Sr2ZnAs2 [Ibam, orthorhombic] was studied in r2SCAN+rVV10, where its effective mass of electrons equals 0.63 mₑ.

Within r2SCAN meta-GGA, Ba3P3N7 [P2/c, monoclinic] is found to have an effective mass of electrons of 2.60 mₑ.

Within r2SCAN+rVV10, Ba3EuI8 [I4/mmm, tetragonal] is found to have an effective mass of electrons of 0.55 mₑ.

Sr2GaSbO6 [I4/m, tetragonal] was studied in r2SCAN meta-GGA, where its effective mass of electrons equals 0.30 mₑ.

Rb3ThF7 [Cm, monoclinic] was studied in r2SCAN meta-GGA, where its effective mass of electrons equals 0.66 mₑ.

Within r2SCAN+rVV10, La2GeBr2 [R-3m, rhombohedral] is found to have an effective mass of electrons of 0.48 mₑ.

Within r2SCAN+rVV10, LaInTe2 [R3m, rhombohedral] is found to have an effective mass of electrons of 0.64 mₑ.

In the lab, SiO2 (amorphous) shows an electron mass of 0.5 m_e (film, tunnelling effective mass, thermally grown thin oxide, Fowler-Nordheim tunnelling). SiO2 [P2/c, monoclinic] was studied in r2SCAN meta-GGA, where its effective mass of electrons equals 0.64 mₑ.

KCrO3(IO3) [P2_1/c, monoclinic] was studied in r2SCAN+rVV10, where its effective mass of electrons equals 6.80 mₑ.

Within r2SCAN meta-GGA, TlAcTa2O7 [P4/mmm, tetragonal] is found to have an effective mass of electrons of 0.57 mₑ.

TlBiTe2 [R-3m, rhombohedral] was studied in r2SCAN+rVV10, where its effective mass of electrons equals 0.15 mₑ.

Within r2SCAN+rVV10, Sr4SiAs4 [P42/nmc] is found to have an effective mass of electrons of 0.65 mₑ.